DFT results

When the reaction Rh(C2H4)(Cp)* → Rh(C2H4)* + (Cp)* on Al/Rh-terminated RhAl(110) is calculated with harmonic transition-state theory on RPBE//rev-vdW-DF2, the log10 of the forward rate constant in s⁻¹ (200 °C) is 11.2, the log10 of the forward rate constant in s⁻¹ (300 °C) is 11.6, the log10 of the forward rate constant in s⁻¹ (400 °C) is 12.0 and the log10 of the backward rate constant in s⁻¹ (300 °C, per site at unit coverages) is 8.9.

We ran transition-state theory on rev-vdW-DF2//r2SCAN+rVV10 on the reaction O-H* + MoO2Cl2 → O-MoO2Cl* + HCl at a full inhibitor layer of butylamine (bound by BuNH2 + OH* → C4H10N* + H2O; 3.6 per nm²), less one molecule per cell, on amorphous Al₂O₃ with 7.2 OH/nm² (1.11 nm² slab cell, gas phase at 10 Pa) (remark: not checked against measurements; an unconfirmed saddle; one patch of a glass that a learned potential made; the slab has a lower form; with estimated vibrations) and found that its Arrhenius activation energy of the reaction from the adsorbed state (400 °C) is 0.69 eV, its log10 of the rate constant of the reaction from the adsorbed state in s⁻¹ (400 °C) is 8.1, its log10 of the reverse rate constant in s⁻¹ (400 °C) is 8.9 and its log10 of the reaction probability per collision (400 °C) is -2.0.

We ran rev-vdW-DF2 on the reaction Ru(Cp)* → Ru(cyclo[CCHCHCHCH])* + H* on Ru(0001) precovered with 3.9 CN per nm² (1.02 nm² cell) and found that its C-H distance in the transition state (breaking bond) is 1.58 Å, its magnitude of the transition state's imaginary frequency (rigid slab) is 880 cm-1, its net Bader charge on the adsorbate in the transition state is 0.48 e and its zero-point correction to the forward barrier is -0.24 eV.

We ran r2SCAN+rVV10 on GaMe3 adsorbed on Si(100)-(2×1), with one Cl on each dimer atom (non-dissociative adsorption, θ = 0.85 nm⁻²) (remark: not checked against measurements; at best metastable, as a reacted form is lower in r2SCAN+rVV10) and found that its adsorption energy (negative if bound) is -0.37 eV.

When the reaction Hf(NMe2)4 → HfC8H24N4(H)* (in which the surface's O-H bond parts, with what it took from the surface in brackets; Hf(NMe2)4 = tetrakis(dimethylamido)hafnium) at a full inhibitor layer of aniline (bound by aniline + OH* → C6H6N* + H2O; 4.2 per nm²), less one molecule per cell, on amorphous HfO₂ with 6.7 OH/nm² (1.19 nm² periodic slab model) is calculated with ωB97M-V//r2SCAN+rVV10 (remark: not checked against measurements; one patch of a glass that a learned potential made), the reaction energy (from the separated reactants to the adsorbed products) is -1.45 eV.

We ran ωB97X-D3(BJ) on the transition state of the gas-phase silylation Pt(MeCp)(CH3)3 + Si2H6 → Pt(MeCp)(SiH3)(CH3)2 + SiH3CH3 (singlet pathway) and found that its Pt-C distance (breaking bond) is 2.22 Å, its Pt-C Mayer bond order (breaking bond) is 0.64, its Si-Si distance (breaking bond) is 2.75 Å, its Si-Si Mayer bond order (breaking bond) is 0.39, its Pt-Si distance (forming bond) is 2.46 Å and its Pt-Si Mayer bond order (forming bond) is 0.61.

We ran DFT (r2SCAN) on a Mn substitutional in hexagonal titanium (P6₃/mmc) (remark: not checked against measurements) and found that its solution energy (against bulk Mn) is 0.03 eV.

We ran ωB97M-V/SMD//B3LYP-D4 on the second intermediate in the aqueous cleavage of the Si-O bond of Si(OH)3-OB(OH)2 (a cluster model of borosilicate glass) by HF (3 further explicit waters, etchant at 1 mol/L, associative path; at this point: adduct) and found that its Si-O Wiberg bond order (bond to the leaving group) is 0.35, its intrinsic atomic orbital charge on the central Si is 1.94 e, its intrinsic atomic orbital charge on the leaving O is -0.71 e and its Si-F Wiberg bond order (new bond) is 0.53.

We ran ωB97X-D3(BJ) on the reactant complex of the gas-phase reaction Al(CH3CH(CH3)O)(CH3)2 + Si(NH2)4 → Al(NHSi(NH2)3)(CH3)2 + CH3CH(CH3)OH (singlet; second reactant: a molecular model of an amino group; surface modeled: silicon nitride) and found that its H-O distance (bond that the reaction forms) is 2.00 Å and its H-O Mayer bond order (bond that the reaction forms) is 0.06.

We ran HSE06 ΔSCF on r2SCAN geometries on a Ga atom (with a share of the trapped electrons; neighbours O at 1.90, 1.95 and 1.95 Å; nearest metal Ga at 2.50 Å; 1.09 Å from the defect) at an O vacancy holding one H (charge -1; as H on metal; the missing O was bonded to 2 Ga and 2 Zn; nearest metals Ga at 1.1 Å, Ga at 1.7 Å, Zn at 2.5 Å, Ga at 3.2 Å and Zn at 3.4 Å) in a-GaZnO (Ga:Zn = 2:1) (remark: not checked against measurements; a learned potential made the glass; metals trap two of the electrons, and in HSE06 such forms are almost never as stable as charge +1; includes a lasting rearrangement of the glass; without the cell's charged background, about 0.2 eV higher per unit of positive charge) and found that its core-level Ga 2p binding-energy shift (relative to its element's mean in the defect-free film) is -0.39 eV.

We ran r2SCAN+rVV10 on the reaction Si-O + HCl → Si-Cl + H-O of one molecule with one Si-O bond in porous OSG (SiCOH) with CH3/Si = 2/3 (Si₂₇C₁₈O₄₅H₅₄ cell) (in the reactant complex for cleavage of one typical Si–O bond (length 1.61 Å, Si–O–Si angle 149°, Si center bound to 4 O, departing O to 2 Si)) (remark: the glass is a bond-switching model) and found that its Bader charge of the attacked Si is 3.27 e, its Bader charge of the leaving O is -1.65 e, its Bader charge of the molecule's Cl is -0.38 e and its Bader charge of the transferred H is 0.36 e.

We ran scalar-relativistic r2SCAN on an isolated pair of neutral Mg and Sc atoms (lowest electronic state found, positive if the Sc end is positive) and found that its dipole moment (0.45 Å apart) is -0.47 D, its dipole moment (0.5 Å apart) is 2.62 D, its dipole moment (0.6 Å apart) is 3.15 D, its dipole moment (0.7 Å apart) is 3.27 D, its dipole moment (0.8 Å apart) is 2.95 D and its dipole moment (0.9 Å apart) is 2.10 D.

When gaseous SeO (name: selenium monoxide) is calculated with CCSD(T)//ωB97X-D3(BJ) (remark: not checked against measurements), the vertical ionization energy is 9.86 eV, the adiabatic ionization energy is 9.86 eV, the vertical electron affinity is 1.25 eV and the anion vertical detachment energy is 1.49 eV.

We ran RPBE//rev-vdW-DF2 on the (103) surface of Pt2Si (I4/mmm) (outer planes as cut: Pt/Pt/Si/Pt at depths of 0.0/0.9/1.3/1.8 Å, axes: 4.0 × 4.0 × 6.0 Å) (remark: not checked against measurements) and found that its work function is 5.09 eV. Experiment gives Pt2Si (I4/mmm) a work function of 5.6 eV.

We ran harmonic transition-state theory on rev-vdW-DF2 on the reaction Al(N(CH3)2)I2* → AlI2* + N(CH3)2* on Al/Sc-terminated Al3Sc(111) (remark: this method missed its lab check on barriers) and found that its log10 of the forward rate constant in s⁻¹ (200 °C) is 4.2, its log10 of the forward rate constant in s⁻¹ (300 °C) is 5.8, its log10 of the forward rate constant in s⁻¹ (400 °C) is 7.0, its log10 of the backward rate constant in s⁻¹ (300 °C, per site at unit coverages) is 9.4 and its log10 of the reaction probability per collision from the gas (300 °C) is 0.0.

We ran HISS on interstitial H in a non-crystalline In-Ga-Zn mixed oxide (In:Ga:Zn = 1:2:1 by moles of metal) (averaged across sites) (remark: a learned potential made the glass; not checked against measurements; some of its traps are shallow in r2SCAN, and may ionise in a larger cell) and found that its transition level below conduction band (+1/-1) is -0.20 eV and its transition level below conduction band (+1/-1, after any downhill hop at each charge) is -0.21 eV.